Relaxed structures from a DFT study of C on O's site next to Ga on Hf's site in HfZrO4 (Pc)

They can include metastable forms and reference structures, such as a clean host or a free molecule. Learned potentials proposed many of the starting structures, and made any amorphous part.

A periodic cell (CGaHf23O95Zr24, charge +3), relaxed in HSE06:
144
Lattice="-5.2703 -10.0914 5.0721 -5.2277 5.0457 -10.1443 5.2845 -5.0457 -10.1443" pbc="T T T"
Zr -0.121 -1.189 -17.782
O -1.359 0.256 -16.488
O -1.486 -4.88 -16.447
O -0.787 -2.082 -16.069
Hf -2.436 -1.097 -15.273
Hf -2.471 -6.269 -15.179
Ga -0.682 -3.656 -15.139
O -3.817 -5.23 -13.926
O -1.234 -4.947 -13.871
O -3.797 -0.202 -13.934
O -1.243 0.192 -13.937
O -1.529 -2.391 -13.608
O -4.521 -7.911 -13.416
O -1.914 -7.275 -13.395
O -4.431 -2.829 -13.409
Zr -2.763 -8.943 -12.658
Zr -5.387 -6.228 -12.668
Zr -2.789 1.222 -12.668
Zr -0.201 -6.294 -12.605
Zr -2.776 -3.895 -12.641
Zr -0.218 -1.01 -12.576
Zr 2.77 -3.86 -12.532
O 1.285 -5.19 -11.557
O -3.988 -10.34 -11.39
O -1.363 -9.901 -11.399
O -3.999 -5.234 -11.394
O -1.39 -4.872 -11.36
O 3.951 -4.933 -11.351
O -4.008 -0.179 -11.359
O -1.392 0.189 -11.406
O 1.799 -2.754 -11.073
O -5.938 -7.232 -10.862
O -0.721 -7.244 -10.858
O -3.328 -2.848 -10.878
O -5.956 -2.196 -10.874
O -0.758 -2.203 -10.94
O -3.326 2.207 -10.869
O -3.333 -7.943 -10.84
Hf -5.071 -8.928 -10.152
Hf 0.181 -3.888 -10.185
Hf -2.419 -11.253 -10.14
Hf 0.191 -8.942 -10.134
Hf 2.829 -6.278 -10.139
Hf -2.466 -6.23 -10.109
Hf -5.066 -3.865 -10.125
Hf -2.456 -1.193 -10.098
Hf -5.052 1.171 -10.093
O 1.431 -5.218 -8.957
O -1.24 -9.933 -8.889
O -3.818 -5.222 -8.861
O -6.42 -4.862 -8.87
O -1.19 -4.863 -8.874
O 4.06 -4.874 -8.879
O -1.169 0.191 -8.885
O -3.899 -10.4 -8.835
O -3.794 -0.196 -8.791
O -6.435 0.176 -8.838
O -1.98 -12.282 -8.384
O 3.337 -7.256 -8.389
O 0.751 -2.839 -8.436
O -4.555 -7.958 -8.332
O 0.695 -7.919 -8.343
O -7.16 -7.215 -8.325
O -1.929 -7.229 -8.324
O -4.528 -2.834 -8.337
O -7.14 -2.166 -8.322
O -1.873 -2.175 -8.34
O -4.488 2.182 -8.316
Zr -0.154 -11.275 -7.6
Zr -2.795 -8.909 -7.592
Zr 2.446 -8.911 -7.614
Zr -5.388 -6.222 -7.598
Zr -0.165 -6.231 -7.62
Zr -8.009 -3.866 -7.609
Zr 2.49 -3.854 -7.648
Zr -2.767 -3.849 -7.602
Zr -0.094 -1.174 -7.617
Zr -2.691 1.175 -7.646
Zr -5.428 -1.187 -7.543
O 1.255 -5.243 -6.373
O 1.158 -10.283 -6.315
O -4.054 -10.218 -6.292
O -1.432 -9.933 -6.33
O -9.244 -5.23 -6.318
O -4.01 -5.205 -6.323
O -6.634 -4.843 -6.331
O -1.379 -4.846 -6.328
O -1.342 0.172 -6.331
O -3.937 -0.071 -6.192
O -0.833 -12.406 -5.909
O -3.326 -7.871 -5.801
O 1.94 -7.912 -5.774
O -5.962 -7.219 -5.789
O -0.699 -7.222 -5.804
O -8.631 -2.854 -5.809
O 1.917 -2.858 -5.835
O -3.334 -2.795 -5.828
O -5.984 -2.175 -5.785
O -0.675 -2.207 -5.807
O -3.295 2.005 -5.658
C -4.082 0.947 -5.2
Hf -2.469 -11.249 -5.074
Hf 0.181 -8.892 -5.053
Hf -7.681 -6.202 -5.072
Hf -2.427 -6.198 -5.062
Hf -5.056 -3.853 -5.072
Hf 0.204 -3.902 -5.09
Hf 0.207 -13.973 -5.044
Hf -5.044 -8.846 -5.022
Hf -2.307 -1.229 -5.043
O -3.591 0.34 -4.026
O -3.808 -10.249 -3.79
O -1.191 -9.911 -3.808
O -9.072 -5.223 -3.804
O -3.809 -5.183 -3.794
O -6.43 -4.855 -3.799
O -1.186 -4.842 -3.792
O -1.051 0.135 -3.76
O -1.907 -12.281 -3.326
O -4.52 -7.886 -3.253
O -7.165 -7.212 -3.255
O -1.882 -7.223 -3.279
O 0.719 -2.88 -3.304
O -4.494 -2.757 -3.329
O -1.917 -2.137 -3.234
Zr -2.75 -8.897 -2.514
Zr -5.394 -6.207 -2.521
Zr -0.154 -6.216 -2.51
Zr -2.764 -3.861 -2.517
Zr -0.064 -1.218 -2.502
O -4.008 -10.279 -1.257
O -1.394 -9.909 -1.257
O -4.031 -5.224 -1.255
O -1.412 -4.862 -1.241
O -3.342 -7.891 -0.719
O -6.012 -7.244 -0.734
O -3.398 -2.851 -0.744
O -0.718 -2.234 -0.72
Hf -2.446 -11.275 0
Hf -5.052 -8.914 -0.001
Hf -2.445 -6.221 0.017
O -3.781 -10.265 1.275
O -3.862 -5.228 1.267
O -4.566 -7.897 1.801

A periodic cell (CGaHf23O95Zr24, charge +1), relaxed in HSE06:
144
Lattice="-5.2703 -10.0914 5.0721 -5.2277 5.0457 -10.1443 5.2845 -5.0457 -10.1443" pbc="T T T"
Zr -0.12 -1.197 -17.749
O -1.355 -4.892 -16.497
O -1.353 0.176 -16.476
O -0.682 -2.207 -15.942
Hf -2.405 -6.22 -15.209
Hf 0.225 -3.883 -15.22
Hf -2.386 -1.174 -15.203
O -1.147 -4.879 -13.966
O -3.768 -5.221 -13.924
O -3.789 -0.182 -13.935
O -1.15 0.183 -13.945
O -4.527 -7.902 -13.453
O -1.889 -7.229 -13.435
O -4.511 -2.872 -13.388
O 0.745 -2.86 -13.422
O -1.881 -2.179 -13.412
Zr -2.753 -8.926 -12.705
Zr -5.377 -6.242 -12.661
Zr -0.114 -6.235 -12.675
Zr -2.73 -3.851 -12.656
Zr 2.512 -3.846 -12.669
Zr -0.113 -1.187 -12.68
Zr -2.76 1.16 -12.654
O -4.01 -10.3 -11.406
O -1.391 -9.929 -11.415
O -4.045 -5.213 -11.356
O 1.253 -5.229 -11.395
O -1.358 -4.852 -11.414
O 3.863 -4.856 -11.397
O -4.018 -0.187 -11.398
O -1.368 0.178 -11.397
O -3.361 -7.918 -10.985
O -5.972 -7.268 -10.91
O -0.743 -7.272 -10.933
O 1.913 -2.852 -10.867
O -3.317 -2.845 -10.872
O -5.961 -2.172 -10.899
O -0.683 -2.195 -10.875
O -3.336 2.176 -10.853
Ga -2.488 -6.323 -10.607
Hf -5.041 -8.92 -10.167
Hf 0.173 -8.896 -10.177
Hf 0.201 -3.885 -10.152
Hf -5.082 -3.79 -10.194
Hf -2.437 -11.265 -10.148
Hf 2.82 -6.221 -10.139
Hf -2.415 -1.177 -10.138
Hf -5.071 1.162 -10.132
O -3.808 -10.246 -8.873
O -1.222 -9.826 -8.871
O 1.447 -5.228 -8.853
O -6.188 -5.007 -8.899
O 4.068 -4.871 -8.871
O -3.819 -0.217 -8.871
O -6.438 0.141 -8.87
O -1.186 0.187 -8.863
C -2.392 -5.75 -8.764
O -1.181 -4.908 -8.744
O -4.467 -7.852 -8.399
O -4.458 -2.998 -8.36
O -7.097 -2.254 -8.41
O -1.877 -2.15 -8.358
O -1.907 -12.238 -8.333
O 0.664 -7.928 -8.336
O -7.162 -7.257 -8.312
O 3.33 -7.24 -8.339
O 0.702 -2.894 -8.33
O -4.547 2.154 -8.329
O -2.004 -6.904 -7.989
Zr -0.151 -11.244 -7.615
Zr -2.789 -8.888 -7.582
Zr 2.493 -8.928 -7.601
Zr -8.019 -3.836 -7.553
Zr 2.502 -3.842 -7.595
Zr -5.374 -1.234 -7.619
Zr -0.124 -1.178 -7.591
Zr -2.771 1.165 -7.594
Zr -5.423 -6.327 -7.49
Zr -0.001 -6.26 -7.468
Zr -2.657 -3.8 -7.483
O -3.998 -10.251 -6.354
O -4.03 -5.215 -6.382
O 1.241 -10.281 -6.32
O -1.389 -9.877 -6.326
O -9.299 -5.228 -6.313
O 1.285 -5.199 -6.283
O -6.683 -4.903 -6.328
O -4.021 -0.213 -6.329
O -1.385 0.191 -6.32
O -1.331 -4.854 -6.242
O -5.982 -2.235 -5.85
O -0.721 -12.274 -5.821
O -3.37 -7.899 -5.777
O 1.908 -7.874 -5.833
O -8.6 -2.855 -5.798
O 1.918 -2.826 -5.793
O -0.731 -2.205 -5.817
O -3.328 2.175 -5.789
O -5.997 -7.27 -5.749
O -0.665 -7.238 -5.708
O -3.34 -2.85 -5.728
Hf 0.16 -13.956 -5.07
Hf -2.429 -11.264 -5.077
Hf -2.429 -6.23 -5.072
Hf -5.075 -3.89 -5.072
Hf -5.07 -8.949 -5.037
Hf 0.205 -8.938 -5.033
Hf -7.739 -6.235 -5.041
Hf 0.2 -3.843 -5.036
Hf -2.427 -1.154 -5.045
O -3.824 -10.286 -3.808
O -1.187 -9.925 -3.795
O -9.102 -5.236 -3.801
O -3.824 -5.242 -3.829
O -6.453 -4.884 -3.813
O -1.197 -4.848 -3.773
O -3.8 -0.165 -3.794
O -1.157 0.182 -3.791
O -1.924 -12.27 -3.288
O -1.928 -7.223 -3.266
O -4.554 -2.88 -3.274
O 0.715 -2.85 -3.254
O -4.564 -7.934 -3.249
O -7.199 -7.224 -3.236
O -1.916 -2.167 -3.248
Zr -0.153 -6.214 -2.552
Zr -2.785 -8.907 -2.524
Zr -5.415 -6.241 -2.525
Zr -2.788 -3.862 -2.543
Zr -0.149 -1.182 -2.502
O -4.045 -5.22 -1.273
O -4.033 -10.272 -1.243
O -1.424 -9.891 -1.248
O -1.421 -4.853 -1.25
O -3.35 -7.883 -0.738
O -5.969 -7.225 -0.694
O -3.372 -2.845 -0.725
O -0.729 -2.189 -0.709
Hf -2.413 -11.269 0.027
Hf -5.06 -8.902 0.017
Hf -2.477 -6.2 -0.009
O -3.748 -10.227 1.288
O -3.847 -5.227 1.267
O -4.55 -7.886 1.822

A periodic cell (CGaHf23O95Zr24, charge -3), relaxed in HSE06:
144
Lattice="-5.2703 -10.0914 5.0721 -5.2277 5.0457 -10.1443 5.2845 -5.0457 -10.1443" pbc="T T T"
Zr -0.109 -1.179 -17.745
O -1.372 -4.835 -16.455
O -1.379 0.139 -16.476
O -0.674 -2.196 -15.911
Hf -2.416 -6.228 -15.204
Hf 0.203 -3.874 -15.191
Hf -2.421 -1.193 -15.196
O -3.8 -5.202 -13.985
O -1.168 -4.87 -13.926
O -3.786 -0.183 -13.94
O -1.159 0.158 -13.946
O -4.514 -7.924 -13.401
O -1.893 -7.215 -13.388
O -4.533 -2.869 -13.424
O 0.729 -2.882 -13.395
O -1.916 -2.196 -13.369
Zr -2.761 -8.9 -12.672
Zr -5.384 -6.198 -12.653
Zr -0.129 -6.223 -12.661
Zr 2.509 -3.864 -12.674
Zr -0.144 -1.199 -12.668
Zr -2.745 1.189 -12.671
Zr -2.824 -3.902 -12.605
O -3.906 -5.385 -11.466
O -4.01 -10.288 -11.406
O -1.377 -9.91 -11.415
O 1.267 -5.237 -11.392
O 3.888 -4.858 -11.407
O -1.348 -4.833 -11.382
O -4.017 -0.198 -11.394
O -1.402 0.159 -11.4
O -5.975 -7.328 -10.947
O -0.682 -7.223 -10.866
O 1.926 -2.844 -10.897
O -0.714 -2.201 -10.852
O -3.324 2.182 -10.857
O -3.28 -7.959 -10.826
O -3.408 -2.908 -10.789
O -5.955 -2.158 -10.84
Hf -2.43 -11.259 -10.153
Hf 0.199 -8.907 -10.152
Hf -5.05 -8.911 -10.135
Hf -2.456 -6.194 -10.14
Hf 2.849 -6.21 -10.131
Hf 0.218 -3.874 -10.131
Hf -2.453 -1.212 -10.13
Hf -5.053 1.175 -10.146
Ga -5.104 -3.586 -9.859
C -6.392 -4.756 -9.004
O -3.806 -10.304 -8.875
O -1.173 -9.925 -8.907
O 1.487 -5.206 -8.864
O -1.122 -4.875 -8.865
O 4.114 -4.884 -8.883
O -3.806 -0.161 -8.874
O -6.44 0.228 -8.873
O -1.188 0.186 -8.879
O -3.663 -5.24 -8.786
O -1.903 -12.28 -8.358
O -4.518 -7.913 -8.378
O 0.735 -7.911 -8.347
O -7.153 -7.257 -8.335
O -1.867 -7.251 -8.327
O 3.348 -7.217 -8.324
O 0.728 -2.861 -8.335
O -1.879 -2.177 -8.342
O -7.176 -2.078 -8.279
O -4.543 2.174 -8.325
O -4.449 -2.759 -8.207
Zr -5.397 -6.125 -7.687
Zr -7.934 -3.92 -7.703
Zr -0.124 -11.287 -7.636
Zr -2.788 -8.894 -7.627
Zr 2.491 -8.913 -7.617
Zr -0.124 -6.232 -7.6
Zr -2.742 -3.869 -7.585
Zr 2.513 -3.827 -7.571
Zr -0.136 -1.176 -7.607
Zr -5.414 -1.139 -7.575
Zr -2.768 1.19 -7.6
O 1.235 -10.281 -6.36
O -1.392 -9.911 -6.385
O -4.042 -10.272 -6.344
O 1.231 -5.259 -6.317
O -9.254 -5.238 -6.338
O -4.009 -5.212 -6.301
O -6.638 -4.858 -6.303
O -1.375 -4.865 -6.318
O -4.024 -0.175 -6.311
O -1.423 0.179 -6.332
O -0.699 -12.293 -5.849
O -3.33 -7.91 -5.795
O 1.924 -7.904 -5.812
O -5.988 -7.248 -5.775
O -0.708 -7.236 -5.791
O 1.899 -2.884 -5.804
O -5.942 -2.162 -5.752
O -0.71 -2.189 -5.785
O -3.341 2.188 -5.782
O -3.309 -2.87 -5.722
O -8.575 -2.85 -5.741
Hf 0.227 -13.946 -5.073
Hf -2.426 -11.258 -5.099
Hf -5.091 -8.904 -5.087
Hf 0.187 -8.926 -5.099
Hf -7.683 -6.219 -5.082
Hf -2.444 -6.22 -5.069
Hf -5.065 -3.869 -5.066
Hf 0.204 -3.873 -5.063
Hf -2.442 -1.176 -5.058
O -1.188 -9.912 -3.893
O -3.825 -10.291 -3.824
O -9.065 -5.234 -3.801
O -3.82 -5.228 -3.792
O -6.441 -4.864 -3.797
O -1.196 -4.873 -3.792
O -3.825 -0.186 -3.789
O -1.213 0.194 -3.804
O -1.907 -12.317 -3.368
O -4.581 -7.913 -3.292
O -1.931 -7.223 -3.267
O -7.196 -7.211 -3.246
O -4.555 -2.874 -3.234
O 0.687 -2.895 -3.234
O -1.922 -2.165 -3.242
Zr -2.794 -8.93 -2.553
Zr -0.165 -6.258 -2.504
Zr -5.406 -6.229 -2.535
Zr -2.777 -3.863 -2.527
Zr -0.139 -1.171 -2.535
O -1.562 -10.094 -1.486
O -4.105 -10.232 -1.276
O -4.045 -5.219 -1.264
O -1.419 -4.854 -1.25
O -3.365 -7.883 -0.759
O -5.99 -7.24 -0.74
O -3.334 -2.852 -0.71
O -0.709 -2.183 -0.705
Hf -2.4 -11.197 0.023
Hf -5.092 -8.917 -0.002
Hf -2.448 -6.244 0.014
O -3.914 -10.335 1.255
O -3.841 -5.208 1.25
O -4.533 -7.901 1.754

A periodic cell (CGaHf23O95Zr24, charge +3), relaxed in DD-r2SCAN (20.5% exact exchange):
144
Lattice="-5.2573 -10.0683 5.0593 -5.2122 5.0342 -10.1186 5.2723 -5.0342 -10.1186" pbc="T T T"
Zr -0.121 -1.185 -17.738
O -1.475 -4.867 -16.407
O -1.349 0.255 -16.445
O -0.776 -2.076 -16.017
Hf -2.429 -1.096 -15.233
Hf -2.466 -6.255 -15.142
Ga -0.69 -3.649 -15.107
O -3.814 -5.226 -13.893
O -3.791 -0.211 -13.899
O -1.242 0.191 -13.903
O -1.235 -4.929 -13.845
O -1.53 -2.385 -13.568
O -4.518 -7.905 -13.373
O -1.917 -7.246 -13.351
O -4.43 -2.834 -13.367
Zr -2.754 -8.924 -12.627
Zr -0.193 -6.271 -12.583
Zr -5.374 -6.215 -12.636
Zr -2.769 -3.887 -12.609
Zr -2.779 1.214 -12.633
Zr 2.762 -3.854 -12.502
Zr -0.211 -1.017 -12.545
O 1.291 -5.188 -11.517
O -3.972 -10.321 -11.362
O -1.355 -9.879 -11.37
O -3.983 -5.228 -11.364
O -1.379 0.19 -11.374
O -1.378 -4.857 -11.336
O 3.946 -4.922 -11.323
O -3.991 -0.185 -11.328
O 1.791 -2.751 -11.037
O -0.756 -2.197 -10.898
O -3.321 -7.93 -10.799
O -5.921 -7.216 -10.822
O -0.714 -7.223 -10.825
O -3.318 -2.847 -10.838
O -5.94 -2.191 -10.835
O -3.315 2.194 -10.826
Hf 0.179 -3.882 -10.156
Hf -2.416 -11.229 -10.115
Hf -5.058 -8.913 -10.124
Hf 0.186 -8.922 -10.111
Hf 2.817 -6.262 -10.115
Hf -2.458 -6.216 -10.088
Hf -5.056 -3.861 -10.099
Hf -2.452 -1.189 -10.07
Hf -5.041 1.163 -10.066
O -1.245 -9.905 -8.871
O 1.417 -5.216 -8.932
O 4.039 -4.856 -8.86
O -6.413 -4.848 -8.85
O -1.196 -4.847 -8.857
O -1.175 0.196 -8.863
O -3.894 -10.382 -8.818
O -3.816 -5.22 -8.844
O -3.793 -0.204 -8.768
O -6.427 0.181 -8.818
O -1.982 -12.245 -8.354
O 3.316 -7.228 -8.356
O 0.739 -2.846 -8.403
O -4.553 -7.953 -8.3
O 0.681 -7.915 -8.311
O -7.151 -7.192 -8.294
O -1.932 -7.203 -8.297
O -4.527 -2.841 -8.306
O -7.132 -2.152 -8.291
O -1.878 -2.163 -8.309
O -4.488 2.164 -8.282
Zr -0.154 -11.25 -7.584
Zr -2.786 -8.89 -7.575
Zr 2.438 -8.894 -7.598
Zr -5.375 -6.21 -7.579
Zr -0.164 -6.215 -7.602
Zr -7.989 -3.86 -7.591
Zr -2.761 -3.845 -7.585
Zr 2.482 -3.848 -7.626
Zr -0.097 -1.173 -7.596
Zr -2.689 1.172 -7.622
Zr -5.413 -1.182 -7.521
O 1.255 -5.236 -6.353
O 1.162 -10.266 -6.299
O -4.035 -10.2 -6.278
O -1.42 -9.908 -6.314
O -9.216 -5.224 -6.302
O -3.995 -5.199 -6.308
O -6.612 -4.832 -6.314
O -1.371 -4.834 -6.313
O -1.341 0.17 -6.312
O -3.93 -0.079 -6.172
O -0.832 -12.377 -5.883
O -3.316 -7.859 -5.774
O -5.945 -7.201 -5.761
O -0.696 -7.204 -5.778
O -8.608 -2.854 -5.783
O 1.912 -2.857 -5.806
O -3.326 -2.794 -5.802
O -5.968 -2.169 -5.758
O -0.675 -2.201 -5.776
O 1.94 -7.901 -5.745
O -3.286 1.991 -5.623
C -4.085 0.938 -5.179
Hf -2.464 -11.222 -5.062
Hf -7.665 -6.187 -5.058
Hf -2.424 -6.184 -5.051
Hf 0.2 -3.897 -5.075
Hf -5.047 -3.85 -5.061
Hf 0.203 -13.945 -5.031
Hf 0.178 -8.877 -5.042
Hf -5.034 -8.833 -5.012
Hf -2.309 -1.227 -5.027
O -3.609 0.32 -4
O -3.807 -10.235 -3.784
O -1.196 -9.883 -3.802
O -9.058 -5.219 -3.797
O -3.809 -5.182 -3.788
O -6.423 -4.838 -3.792
O -1.192 -4.826 -3.785
O -1.063 0.141 -3.754
O -1.913 -12.244 -3.308
O -1.89 -7.198 -3.261
O 0.705 -2.888 -3.282
O -4.491 -2.765 -3.313
O -4.521 -7.883 -3.235
O -7.16 -7.185 -3.234
O -1.924 -2.123 -3.214
Zr -2.747 -8.88 -2.508
Zr -5.382 -6.194 -2.516
Zr -0.156 -6.203 -2.503
Zr -2.76 -3.857 -2.511
Zr -0.068 -1.216 -2.496
O -3.996 -10.26 -1.253
O -1.388 -9.886 -1.253
O -4.017 -5.217 -1.253
O -1.404 -4.849 -1.236
O -3.335 -7.878 -0.705
O -5.998 -7.229 -0.722
O -3.386 -2.853 -0.728
O -0.716 -2.226 -0.703
Hf -2.444 -11.249 0.001
Hf -5.044 -8.898 -0.001
Hf -2.443 -6.207 0.017
O -3.785 -10.252 1.269
O -3.863 -5.226 1.26
O -4.565 -7.892 1.806

A periodic cell (CGaHf23O95Zr24, charge +1), relaxed in DD-r2SCAN (20.5% exact exchange):
144
Lattice="-5.2573 -10.0683 5.0593 -5.2122 5.0342 -10.1186 5.2723 -5.0342 -10.1186" pbc="T T T"
Zr -0.114 -1.192 -17.708
O -1.339 -4.877 -16.456
O -1.338 0.179 -16.436
O -0.672 -2.198 -15.892
Hf -2.396 -6.205 -15.172
Hf 0.228 -3.876 -15.184
Hf -2.376 -1.169 -15.167
O -3.762 -5.217 -13.892
O -1.148 -4.858 -13.933
O -3.782 -0.188 -13.907
O -1.149 0.192 -13.915
O -4.519 -7.894 -13.411
O -1.888 -7.201 -13.39
O 0.739 -2.864 -13.38
O -1.88 -2.163 -13.37
O -4.504 -2.877 -13.345
Zr -2.742 -8.908 -12.674
Zr -0.108 -1.182 -12.651
Zr -5.357 -6.225 -12.631
Zr -0.109 -6.218 -12.645
Zr -2.718 -3.844 -12.626
Zr 2.509 -3.838 -12.64
Zr -2.746 1.157 -12.627
O -3.988 -10.279 -11.38
O -1.376 -9.902 -11.387
O 1.259 -5.219 -11.368
O -1.349 -4.843 -11.383
O 3.866 -4.842 -11.371
O -3.996 -0.191 -11.373
O -1.352 0.182 -11.371
O -4.023 -5.207 -11.325
O -3.344 -7.9 -10.948
O -5.951 -7.247 -10.873
O -0.739 -7.249 -10.89
O -5.937 -2.163 -10.862
O -3.301 -2.842 -10.833
O 1.914 -2.849 -10.829
O -0.675 -2.187 -10.838
O -3.319 2.166 -10.815
Ga -2.474 -6.311 -10.585
Hf 0.175 -8.877 -10.152
Hf -5.064 -3.783 -10.168
Hf -2.428 -11.237 -10.124
Hf -5.024 -8.9 -10.145
Hf 2.816 -6.204 -10.116
Hf 0.2 -3.879 -10.127
Hf -2.406 -1.17 -10.116
Hf -5.054 1.158 -10.11
O -3.801 -10.228 -8.856
O -1.222 -9.8 -8.854
O -6.188 -4.98 -8.874
O 4.053 -4.852 -8.855
O -3.814 -0.222 -8.855
O -6.425 0.15 -8.852
O 1.439 -5.224 -8.837
O -1.187 0.195 -8.847
C -2.399 -5.733 -8.749
O -1.182 -4.888 -8.732
O -4.459 -7.84 -8.374
O -7.084 -2.236 -8.381
O -1.907 -12.2 -8.303
O 0.658 -7.92 -8.305
O -7.147 -7.228 -8.283
O 3.315 -7.211 -8.31
O -4.451 -2.998 -8.331
O 0.693 -2.899 -8.301
O -1.879 -2.132 -8.329
O -4.539 2.139 -8.3
O -2.006 -6.883 -7.963
Zr -0.145 -11.22 -7.598
Zr -2.775 -8.868 -7.567
Zr 2.49 -8.908 -7.584
Zr 2.5 -3.834 -7.58
Zr -5.357 -1.228 -7.602
Zr -0.119 -1.173 -7.575
Zr -2.759 1.163 -7.578
Zr -5.404 -6.307 -7.473
Zr -0.002 -6.241 -7.458
Zr -7.988 -3.835 -7.541
Zr -2.648 -3.789 -7.465
O -4.009 -5.206 -6.364
O 1.248 -10.261 -6.306
O -3.977 -10.231 -6.339
O -1.375 -9.851 -6.312
O -9.261 -5.22 -6.3
O 1.291 -5.192 -6.273
O -6.654 -4.886 -6.309
O -3.999 -0.215 -6.315
O -1.37 0.195 -6.306
O -1.318 -4.84 -6.232
O -0.712 -12.242 -5.795
O -3.355 -7.884 -5.753
O 1.909 -7.862 -5.805
O -8.569 -2.853 -5.775
O 1.918 -2.824 -5.769
O -5.959 -2.224 -5.823
O -0.725 -2.196 -5.792
O -3.313 2.167 -5.764
O -5.973 -7.247 -5.728
O -0.659 -7.216 -5.686
O -3.326 -2.847 -5.701
Hf 0.164 -13.926 -5.061
Hf -2.421 -11.236 -5.067
Hf -2.421 -6.212 -5.064
Hf -5.061 -3.882 -5.059
Hf -5.054 -8.93 -5.028
Hf 0.206 -8.918 -5.024
Hf -7.715 -6.218 -5.031
Hf 0.201 -3.837 -5.028
Hf -2.419 -1.148 -5.034
O -3.819 -10.269 -3.804
O -1.189 -9.894 -3.791
O -9.083 -5.231 -3.797
O -3.819 -5.238 -3.822
O -6.441 -4.865 -3.807
O -1.199 -4.83 -3.771
O -3.797 -0.172 -3.789
O -1.16 0.19 -3.787
O -1.925 -12.229 -3.271
O -1.929 -7.195 -3.251
O -4.55 -2.884 -3.255
O -4.557 -7.927 -3.233
O -7.185 -7.196 -3.22
O 0.708 -2.855 -3.238
O -1.917 -2.15 -3.232
Zr -2.773 -8.888 -2.521
Zr -5.396 -6.224 -2.521
Zr -0.15 -6.199 -2.55
Zr -2.777 -3.854 -2.539
Zr -0.144 -1.176 -2.501
O -4.024 -5.211 -1.271
O -4.012 -10.253 -1.242
O -1.41 -9.865 -1.245
O -1.407 -4.838 -1.25
O -3.335 -7.869 -0.727
O -5.948 -7.203 -0.681
O -3.359 -2.841 -0.712
O -0.721 -2.18 -0.697
Hf -2.408 -11.241 0.023
Hf -5.046 -8.883 0.014
Hf -2.469 -6.183 -0.012
O -3.749 -10.214 1.279
O -3.842 -5.222 1.258
O -4.543 -7.882 1.825
